vdW-DF2 predicts that CF2 on 1 ML fcc-site H preadsorbed on Co(0001) (molecularly adsorbed at 1.19 per nm²) (remark: at best metastable, as a reacted form is lower in r2SCAN+rVV10) has a shortest bond from adsorbate C to surface Co of 1.98 Å.
rev-vdW-DF2 gives CO adsorbed on Al/Co-terminated CoAl(110) precovered with 6.6 Al(CH3) per nm² (0.91 nm² cell) a shortest bond from adsorbate C to surface Co of 1.72 Å and a C-O bond length within the adsorbate of 1.17 Å.